{"compound": "barium cerium arsenide (BaCeAs2)", "space_group": "#166", "method": "r2SCAN+rVV10", "density [g/cc]": 5.78, "decomposition energy ΔE_d (compound minus competing phases) [meV per atom]": 26, "cohesive energy per atom [eV/atom]": 4.66}
{"compound": "AsB3Se2", "space_group": "#164", "method": "r2SCAN+rVV10", "incompressibility [GPa]": 59}
{"compound": "intermetallic LaNiBi(100) slab", "space_group": "#216", "system": "NM calculation", "method": "DFT (r2SCAN)", "VBM depth below vacuum [eV]": 3.5}
{"compound": "Cu2S", "space_group": "Pn-3m", "system": "(100) surface", "method": "r2SCAN+rVV10", "remark": "perhaps lowered by a distortion", "E_surf [J/m2]": 0.4}